Simulation summary

Formula	Symmetry	Method	Result
thiospinel MnSc₂S₄	-	r2SCAN, Reuss's bound at 300 K	bulk modulus (Reuss bound) at 300 K calculated with r²SCAN 74.4 GPa
HfRuIr₂Ga₂	P3̄m1, #164	r2SCAN+rVV10	computed energy band gap 0.00 eV